Simulation summary

Calculations on Al$_{7}$Ru in Cmmm with r²SCAN (remark: without LO-TO splitting) yield a maximum zone-center phonon frequency (no LO-TO splitting) of 381 cm-1.